Relaxed structures from a DFT study of Cu on Zn's site at the S core of the 30° Shockley partial in ZnS (F-43m)

They can include metastable forms and reference structures, such as a clean host or a free molecule. Learned potentials proposed many of the starting structures, and made any amorphous part.

The defect in the dipole's cell (CuS288Zn287, charge +2, net moment 1 μB), relaxed in r2SCAN:
576
Lattice="20.4859 -18.6917 0.9476 19.2474 18.6917 -1.1336 0 0 15.2456" pbc="T T T"
Zn 12.667 9.677 -0.461
Zn 25.9 9.772 -0.529
S 12.691 12.032 -0.46
S 25.903 12.091 -0.489
S 21.551 5.838 -0.363
Zn 17.093 6.565 -0.363
Zn 23.731 6.643 -0.424
S 17.088 8.905 -0.398
S 23.713 8.965 -0.443
Zn 19.29 9.701 -0.394
S 19.307 12.037 -0.376
Zn 14.909 12.796 -0.389
Zn 21.506 12.838 -0.405
Zn 21.618 3.514 -0.277
S 21.541 15.171 -0.34
Zn 17.176 15.935 -0.304
S 17.497 -0.412 -0.057
S 24.028 -0.397 -0.073
Zn 19.657 0.394 -0.083
Zn 26.157 0.446 -0.104
Zn 13.147 0.336 0.021
S 22.014 -3.499 0.097
Zn 17.615 -2.739 0.108
Zn 24.207 -2.736 0.117
S 15.449 -3.552 0.195
S 28.752 -3.442 0.221
Zn 15.473 -5.874 0.265
Zn 28.739 -5.827 0.308
S 13.291 -6.68 0.374
Zn 8.857 -5.82 0.537
Cu 11.061 -2.832 0.539
Zn 30.992 -2.775 0.541
S 8.858 -3.503 0.61
S 35.441 -3.548 0.626
Zn 4.49 -2.713 0.74
S 4.579 -0.375 0.85
S 31.182 -0.397 0.81
S 37.775 -0.414 0.752
Zn 35.606 0.384 0.801
Zn 2.405 0.414 0.906
Zn 8.851 0.391 0.886
S 35.744 2.714 0.985
Zn 4.808 3.533 1.08
Zn 31.468 3.605 1.114
S 9.284 2.68 1.161
S 31.443 5.901 1.184
Zn 7.103 6.615 1.233
S 10.94 -0.659 1.335
Zn 29.256 0.632 1.318
S 29.252 2.878 1.348
Zn 11.551 3.375 1.448
S 11.55 5.738 1.405
Zn 27.019 6.696 1.355
S 27.012 9.004 1.366
Zn 24.796 12.856 1.425
S 18.234 5.821 1.55
S 24.851 5.866 1.479
Zn 13.76 6.539 1.492
Zn 20.429 6.609 1.54
S 13.77 8.89 1.452
S 20.406 8.938 1.511
Zn 15.979 9.676 1.504
Zn 22.599 9.734 1.468
S 16.003 12.021 1.517
S 22.603 12.061 1.493
Zn 18.21 12.812 1.533
S 16.12 2.7 1.603
S 22.737 2.724 1.638
Zn 18.314 3.493 1.632
Zn 24.888 3.551 1.557
S 18.255 15.151 1.597
Zn 20.46 15.959 1.575
S 20.75 -0.397 1.845
S 27.326 -0.38 1.832
Zn 16.428 0.392 1.832
Zn 22.913 0.402 1.822
S 14.283 -0.453 1.892
S 23.076 -15.945 2.021
S 18.714 -3.511 2.028
S 25.36 -3.483 2.043
Zn 20.897 -2.728 1.998
Zn 18.704 -15.174 2.057
S 18.761 -12.843 2.132
S 25.367 -12.822 2.108
Zn 20.966 -12.052 2.098
S 20.986 -9.716 2.125
Zn 23.191 -8.94 2.124
S 23.187 -6.597 2.096
Zn 18.765 -5.842 2.106
Zn 25.392 -5.837 2.129
Zn 14.39 -2.781 2.104
Zn 27.569 -2.748 2.09
Zn 14.411 -12.048 2.219
S 27.619 -9.726 2.186
Zn 16.594 -8.954 2.18
S 16.574 -6.629 2.174
S 29.85 -6.611 2.231
S 14.395 -9.736 2.265
Zn 29.835 -8.979 2.279
Zn 12.189 -5.944 2.28
S 12.248 -3.634 2.275
Zn 9.968 -8.929 2.389
S 9.962 -6.612 2.429
Zn 32.075 -5.884 2.388
S 32.113 -3.522 2.449
Zn 34.353 -2.772 2.535
Zn 7.755 -2.743 2.52
S 5.56 -3.512 2.633
S 7.726 -0.405 2.734
S 34.487 -0.423 2.698
Zn 32.357 0.43 2.739
Zn 38.87 0.393 2.669
S 1.313 -0.393 2.807
Zn 5.59 0.442 2.791
Zn 34.696 3.525 2.903
S 32.481 2.741 3.004
S 5.909 2.757 2.99
Zn 8.163 3.477 3.062
S 8.211 5.818 3.143
Zn 30.346 6.684 3.104
S 28.139 5.935 3.249
S 10.454 8.911 3.249
Zn 28.117 3.646 3.266
Zn 10.44 6.549 3.294
Zn 12.667 9.676 3.35
Zn 25.9 9.768 3.283
S 25.902 12.086 3.318
S 12.771 2.652 3.393
S 14.904 5.799 3.411
S 21.551 5.838 3.448
Zn 23.731 6.642 3.388
S 17.095 8.918 3.414
S 23.713 8.964 3.368
Zn 19.296 9.707 3.418
S 12.69 12.031 3.351
S 19.309 12.042 3.435
Zn 14.908 12.796 3.423
Zn 21.508 12.838 3.407
S 11.039 -0.577 3.453
S 26.006 2.752 3.469
Zn 14.978 3.468 3.49
Zn 21.618 3.513 3.535
Zn 17.11 6.582 3.45
S 21.541 15.171 3.471
Zn 17.176 15.935 3.511
S 19.441 2.717 3.554
S 24.029 -0.396 3.747
Zn 19.641 0.395 3.739
Zn 26.158 0.447 3.712
S 17.473 -0.402 3.771
Zn 13.188 0.379 3.751
Zn 21.983 -15.161 3.93
S 22.015 -3.498 3.919
Zn 17.615 -2.73 3.932
Zn 24.209 -2.735 3.933
S 19.775 -15.965 3.958
S 22.057 -12.827 4.001
Zn 17.681 -12.056 4.047
Zn 24.268 -12.046 4.014
S 24.301 -9.704 4.033
Zn 19.885 -8.944 4.035
S 19.869 -6.61 4.017
S 26.526 -6.587 4.046
Zn 22.066 -5.837 3.999
S 15.441 -3.531 4.033
S 28.753 -3.442 4.033
S 15.476 -12.844 4.118
S 17.684 -9.727 4.084
Zn 26.514 -8.943 4.083
Zn 15.469 -5.858 4.083
Zn 28.739 -5.827 4.119
Zn 13.292 -8.968 4.18
S 13.28 -6.653 4.2
Zn 11.076 -2.901 4.15
S 11.078 -9.699 4.282
Zn 8.856 -5.846 4.355
S 8.858 -3.517 4.409
S 35.441 -3.548 4.439
Zn 30.993 -2.775 4.353
Zn 4.49 -2.715 4.554
S 31.182 -0.397 4.622
S 37.775 -0.414 4.572
Zn 8.9 0.392 4.582
Zn 35.606 0.383 4.617
S 4.544 -0.38 4.683
Zn 2.381 0.418 4.732
S 35.744 2.713 4.798
Zn 4.806 3.535 4.899
Zn 31.468 3.611 4.926
S 9.332 2.658 4.956
S 31.443 5.908 4.996
Zn 7.106 6.611 5.044
Zn 29.258 0.635 5.131
S 29.253 2.881 5.16
S 11.557 5.748 5.214
Zn 27.017 6.694 5.167
S 27.01 9.001 5.178
Zn 24.804 12.862 5.236
Zn 11.594 3.382 5.265
S 24.85 5.864 5.291
Zn 13.766 6.549 5.307
S 13.773 8.9 5.264
S 20.41 8.939 5.322
Zn 15.982 9.682 5.317
Zn 22.603 9.736 5.28
S 16.006 12.026 5.329
S 22.609 12.064 5.302
Zn 18.214 12.815 5.346
S 16.117 2.705 5.419
Zn 18.31 3.49 5.447
Zn 24.884 3.548 5.37
S 18.237 5.821 5.362
Zn 20.431 6.609 5.353
S 18.261 15.154 5.41
Zn 20.468 15.959 5.391
S 22.732 2.722 5.452
S 27.329 -0.379 5.645
Zn 16.33 0.382 5.646
Zn 22.9 0.4 5.636
S 14.157 -0.413 5.699
S 20.734 -0.397 5.664
S 23.072 -15.942 5.832
Zn 20.887 -2.728 5.816
Zn 18.704 -15.174 5.873
S 18.762 -12.843 5.946
S 25.367 -12.821 5.919
Zn 20.967 -12.052 5.914
S 20.989 -9.716 5.939
Zn 23.193 -8.94 5.938
S 23.19 -6.597 5.909
Zn 18.756 -5.837 5.922
Zn 25.394 -5.837 5.941
S 18.699 -3.505 5.854
S 25.362 -3.483 5.857
Zn 14.292 -2.742 5.907
Zn 27.571 -2.748 5.902
Zn 14.408 -12.031 6.034
S 27.621 -9.729 5.994
Zn 16.589 -8.941 5.996
S 16.561 -6.615 5.996
S 29.851 -6.612 6.041
S 14.387 -9.715 6.086
Zn 29.837 -8.979 6.089
Zn 12.162 -5.878 6.106
S 12.134 -3.567 6.08
Zn 9.966 -8.931 6.202
S 9.954 -6.618 6.246
Zn 32.076 -5.884 6.2
S 32.113 -3.522 6.261
Zn 34.353 -2.772 6.348
S 5.585 -3.505 6.434
Zn 7.783 -2.707 6.355
S 7.825 -0.385 6.478
S 34.486 -0.423 6.512
Zn 38.875 0.392 6.491
S 1.319 -0.394 6.639
Zn 5.676 0.42 6.569
Zn 32.357 0.432 6.55
Zn 34.695 3.529 6.714
S 5.929 2.749 6.789
S 32.481 2.743 6.815
Zn 8.185 3.458 6.861
S 8.219 5.811 6.944
Zn 30.346 6.69 6.917
Zn 28.116 3.648 7.078
S 28.139 5.936 7.062
Zn 10.443 6.555 7.103
S 10.455 8.916 7.059
Zn 25.896 9.763 7.095
S 25.893 12.079 7.131
S 12.768 2.676 7.212
S 14.908 5.806 7.223
Zn 23.728 6.638 7.201
S 17.099 8.922 7.225
S 23.71 8.96 7.18
Zn 12.669 9.68 7.163
Zn 19.3 9.71 7.229
S 12.692 12.035 7.163
S 19.316 12.046 7.246
Zn 14.911 12.799 7.235
Zn 21.517 12.843 7.217
S 26.005 2.752 7.281
Zn 14.966 3.469 7.305
Zn 21.609 3.507 7.349
S 21.548 5.833 7.261
Zn 17.112 6.585 7.261
S 21.562 15.176 7.281
Zn 17.179 15.935 7.323
S 10.942 -0.533 7.443
S 19.431 2.712 7.369
Zn 19.594 0.386 7.547
Zn 26.155 0.446 7.522
S 17.414 -0.398 7.58
S 24.026 -0.398 7.556
Zn 12.997 0.361 7.61
Zn 21.988 -15.164 7.746
S 22.012 -3.5 7.731
Zn 17.56 -2.726 7.743
Zn 24.206 -2.736 7.745
S 19.779 -15.966 7.77
S 22.061 -12.829 7.814
Zn 24.271 -12.048 7.828
S 24.304 -9.706 7.845
Zn 19.886 -8.944 7.847
S 19.868 -6.611 7.827
Zn 22.066 -5.839 7.81
S 15.372 -3.5 7.838
S 28.755 -3.443 7.844
S 15.476 -12.84 7.927
Zn 17.681 -12.054 7.859
S 17.685 -9.726 7.893
Zn 26.516 -8.944 7.892
S 26.528 -6.588 7.856
Zn 15.44 -5.828 7.896
Zn 28.741 -5.828 7.931
Zn 13.279 -8.926 7.998
S 13.247 -6.606 8.026
Zn 11.019 -2.718 8.024
S 11.075 -9.693 8.097
Zn 8.846 -5.848 8.169
S 8.841 -3.537 8.234
Zn 30.994 -2.775 8.164
S 35.443 -3.546 8.251
Zn 4.518 -2.711 8.36
S 31.181 -0.397 8.432
S 37.776 -0.414 8.389
Zn 9.098 0.377 8.405
Zn 35.607 0.383 8.429
S 4.62 -0.375 8.488
Zn 2.44 0.41 8.543
S 35.746 2.713 8.607
Zn 4.825 3.525 8.699
Zn 31.468 3.612 8.737
S 9.316 2.7 8.781
S 31.443 5.909 8.807
Zn 7.112 6.612 8.842
Zn 29.257 0.635 8.94
S 29.253 2.881 8.971
S 11.558 5.77 9.029
Zn 27.016 6.695 8.979
S 27.009 9.002 8.992
Zn 11.565 3.406 9.058
S 24.848 5.862 9.103
Zn 13.769 6.553 9.118
S 13.776 8.904 9.076
S 20.409 8.939 9.134
Zn 15.985 9.684 9.128
Zn 22.602 9.738 9.092
S 16.01 12.028 9.141
S 22.612 12.067 9.116
Zn 24.808 12.869 9.05
S 16.105 2.703 9.235
Zn 24.881 3.547 9.181
S 18.234 5.818 9.175
Zn 20.427 6.608 9.165
Zn 18.219 12.816 9.156
S 18.269 15.155 9.22
Zn 20.478 15.96 9.196
S 22.729 2.72 9.263
Zn 18.298 3.485 9.262
Zn 22.891 0.396 9.441
S 20.724 -0.401 9.459
S 27.328 -0.38 9.454
Zn 16.279 0.378 9.475
S 23.089 -15.946 9.64
S 18.68 -3.506 9.65
Zn 20.869 -2.731 9.62
S 14.1 -0.402 9.552
Zn 18.707 -15.176 9.684
S 25.375 -12.827 9.728
Zn 20.97 -12.054 9.725
S 20.991 -9.719 9.748
Zn 23.195 -8.942 9.749
S 23.192 -6.6 9.719
Zn 18.749 -5.837 9.727
S 25.363 -3.485 9.666
Zn 14.244 -2.725 9.745
Zn 27.571 -2.748 9.713
S 18.764 -12.845 9.754
Zn 14.406 -12.026 9.841
S 27.622 -9.727 9.802
Zn 16.586 -8.937 9.8
S 16.553 -6.612 9.792
Zn 25.395 -5.839 9.752
S 14.384 -9.71 9.887
Zn 29.839 -8.979 9.901
S 29.852 -6.611 9.854
Zn 12.131 -5.807 9.939
Zn 9.965 -8.925 10.017
Zn 32.077 -5.883 10.012
S 12.064 -3.487 9.972
S 9.945 -6.613 10.065
S 32.114 -3.521 10.072
Zn 34.354 -2.772 10.159
Zn 7.805 -2.712 10.168
S 5.597 -3.496 10.253
S 7.945 -0.38 10.294
S 34.484 -0.423 10.322
Zn 38.893 0.39 10.297
S 1.342 -0.393 10.44
Zn 5.765 0.414 10.381
Zn 32.355 0.431 10.361
Zn 34.696 3.525 10.522
S 5.935 2.748 10.601
S 32.481 2.741 10.625
Zn 8.171 3.497 10.661
Zn 30.345 6.687 10.727
S 8.215 5.84 10.758
Zn 28.116 3.647 10.889
S 28.139 5.935 10.873
Zn 10.445 6.559 10.919
S 10.457 8.92 10.875
Zn 25.894 9.765 10.907
S 25.891 12.081 10.948
S 12.733 2.654 11.014
S 14.899 5.79 11.036
Zn 23.726 6.638 11.011
S 17.096 8.916 11.037
S 23.708 8.96 10.993
Zn 12.67 9.681 10.975
Zn 19.297 9.707 11.04
S 12.693 12.035 10.975
Zn 14.912 12.798 11.046
Zn 21.516 12.843 11.029
S 26.005 2.751 11.09
Zn 14.939 3.447 11.114
S 21.546 5.833 11.073
Zn 17.102 6.576 11.072
S 19.315 12.043 11.058
S 21.561 15.177 11.092
Zn 17.18 15.935 11.131
S 19.429 2.71 11.181
Zn 21.606 3.506 11.16
Zn 19.604 0.384 11.349
Zn 26.155 0.446 11.329
S 17.431 -0.408 11.374
S 24.026 -0.399 11.359
Zn 12.937 0.336 11.44
S 22.012 -3.502 11.529
Zn 17.551 -2.735 11.549
S 19.787 -15.966 11.58
Zn 21.998 -15.169 11.552
S 22.065 -12.832 11.624
Zn 24.276 -12.053 11.635
S 19.869 -6.613 11.628
Zn 22.065 -5.84 11.616
S 15.366 -3.517 11.646
Zn 24.205 -2.737 11.551
S 15.477 -12.845 11.73
Zn 17.682 -12.056 11.665
S 17.686 -9.729 11.695
S 24.306 -9.709 11.656
Zn 19.886 -8.946 11.653
Zn 26.518 -8.947 11.702
S 26.528 -6.589 11.668
Zn 15.441 -5.84 11.7
Zn 28.74 -5.828 11.742
S 28.754 -3.443 11.656
Zn 13.278 -8.931 11.8
S 13.246 -6.612 11.822
S 11.075 -9.697 11.908
Zn 8.844 -5.846 11.987
Zn 30.993 -2.775 11.976
Zn 11.014 -2.728 11.965
S 8.835 -3.534 12.068
S 35.444 -3.547 12.061
Zn 4.514 -2.707 12.169
S 31.18 -0.397 12.244
S 37.778 -0.414 12.19
Zn 9.031 0.401 12.235
Zn 35.609 0.383 12.236
S 4.648 -0.37 12.286
Zn 2.459 0.408 12.345
S 11.079 -0.507 12.413
S 35.747 2.713 12.417
Zn 4.826 3.522 12.509
Zn 31.467 3.607 12.548
S 9.272 2.721 12.589
S 31.442 5.903 12.617
Zn 7.108 6.616 12.661
Zn 29.255 0.633 12.75
S 29.252 2.878 12.781
S 11.553 5.744 12.846
Zn 27.016 6.693 12.789
S 27.008 9 12.802
Zn 11.528 3.372 12.853
S 24.849 5.863 12.913
Zn 13.76 6.54 12.927
S 13.772 8.893 12.888
S 20.406 8.936 12.946
Zn 15.98 9.677 12.939
Zn 22.599 9.736 12.904
S 22.608 12.065 12.93
Zn 24.802 12.868 12.864
S 16.1 2.685 13.045
Zn 24.885 3.548 12.991
S 18.229 5.813 12.986
Zn 20.423 6.606 12.976
S 16.006 12.023 12.952
Zn 18.214 12.813 12.967
S 18.263 15.152 13.03
Zn 20.47 15.959 13.005
S 22.734 2.721 13.072
Zn 18.292 3.482 13.072
Zn 22.905 0.398 13.248
S 20.741 -0.4 13.262
S 27.325 -0.381 13.264
Zn 16.353 0.36 13.289
S 18.7 -3.513 13.443
Zn 20.885 -2.731 13.423
S 14.208 -0.455 13.374
S 23.092 -15.948 13.453
Zn 18.708 -15.176 13.491
S 25.375 -12.83 13.541
Zn 20.969 -12.054 13.532
S 23.189 -6.599 13.528
Zn 18.757 -5.843 13.532
S 25.361 -3.485 13.475
Zn 27.569 -2.749 13.523
S 18.763 -12.845 13.564
Zn 14.409 -12.042 13.645
S 20.989 -9.718 13.558
S 27.62 -9.724 13.619
Zn 16.591 -8.95 13.606
Zn 23.194 -8.942 13.558
S 16.565 -6.627 13.59
Zn 25.394 -5.839 13.562
Zn 14.265 -2.775 13.583
S 14.391 -9.729 13.682
Zn 29.837 -8.976 13.714
S 29.851 -6.609 13.666
Zn 9.965 -8.934 13.829
Zn 12.157 -5.874 13.758
Zn 32.076 -5.883 13.823
S 9.951 -6.623 13.876
S 12.1 -3.575 13.889
S 32.114 -3.521 13.884
Zn 34.354 -2.772 13.969
Zn 7.776 -2.714 13.985
S 5.575 -3.497 14.07
S 34.485 -0.423 14.131
Zn 38.885 0.392 14.1
S 1.331 -0.393 14.232
S 7.898 -0.376 14.163
Zn 5.72 0.416 14.222
Zn 32.355 0.43 14.171
Zn 34.696 3.524 14.333
S 5.919 2.749 14.426
S 32.481 2.74 14.436
Zn 8.156 3.492 14.486
Zn 30.345 6.678 14.539
S 8.209 5.833 14.58
Zn 28.116 3.644 14.7
S 28.138 5.932 14.684
Zn 10.439 6.554 14.727
S 10.454 8.915 14.686
S 12.706 2.584 14.84
S 14.886 5.766 14.846
S 26.006 2.751 14.902
Zn 14.931 3.424 14.921
S 19.442 2.715 14.987
S 19.782 -15.965 15.391
Zn 21.992 -15.166 15.36
S 22.061 -12.83 15.434
Zn 24.272 -12.049 15.444
S 19.868 -6.611 15.441
Zn 22.066 -5.838 15.428
S 15.476 -12.846 15.543
Zn 17.681 -12.057 15.477
S 17.684 -9.729 15.509
S 24.302 -9.707 15.467
Zn 19.885 -8.945 15.465
Zn 26.514 -8.944 15.517
S 26.526 -6.587 15.48
Zn 13.295 -8.988 15.606
S 11.078 -9.706 15.719
